Simulation summary

Formula & System & Theory & Remark & Result \\
\hline
amorphous Hf2Si2O5N2 & reaction Hf-N + HF → Hf-F + H-N of one molecule with one Hf-N bond, at one 2.33 Å bond picked for a low transition state, with the attacked Hf bonded to 3 N and 2 O, and the leaving N to 2 Si and 2 Hf at angles of 85°, 87° and 141° to the bond, before the molecule comes & r2SCAN+rVV10 & a learned potential made the glass & Bader charge on Hf at the site of attack 2.46 e; partial charge (Bader) on the leaving N -2.18 e \\
amorphous HfSiO4 network & reaction Hf-O + H2O → Hf-OH + H-O of one molecule with one Hf-O bond, at one 2.07 Å bond picked as typical, with the attacked Hf bonded to 6 O, and the leaving O to 3 Hf at angles of 98° and 138° to the bond, with the molecule beside it, before it reacts & r2SCAN+rVV10 & a learned potential made the glass; other bonds change too & Bader charge on Hf at the site of attack 2.64 e; partial charge (Bader) on the leaving O -1.26 e; QTAIM charge of the molecule's O atom -1.31 e; Bader charge q(H) of the transferred atom 0.68 e \\
amorphous HfO2 network & reaction Hf-O + HCl → Hf-Cl + H-O of one molecule with one Hf-O bond, at one 2.1 Å bond picked as typical, with the attacked Hf bonded to 7 O, and the leaving O to 3 Hf at angles of 110° and 118° to the bond, before the molecule comes & r2SCAN+rVV10 & a learned potential made the glass & Bader charge on Hf at the site of attack 2.66 e; partial charge (Bader) on the leaving O -1.28 e \\